Crystal	Symmetry	Case	Theory	Remark	MLIP energy of adjacent coadsorbed CH4 fragments (MLIP-relaxed structures) [eV]
SmNi2P2	I4/mmm	(103) surface	PET-MAD, on structures that it relaxed and DFT didn't	on (103), nearest to P and Sm	0.98
ZrIrZn	Pnma	(210) surface	PET-MAD, on structures that it relaxed and DFT didn't	on (210), nearest to Ir	-0.64
Ho3NiBi3	I-4m2	(001) surface	PET-MAD, on structures that it relaxed and DFT didn't	on the second side of (001), nearest to Bi and Ho	1.36